HSE06 ΔSCF on r2SCAN geometries gives the point defect V_{As} in zincblende gallium(III) arsenide (charge -1, atom: As with 4 Ga at 2.44 to 2.49 Å, 4.0 Å from the defect) (remark: such values missed their lab check; one k-point can split like atoms by about 0.3 eV) a core-level As 3d binding-energy shift (relative to the perfect crystal) of -0.39 eV.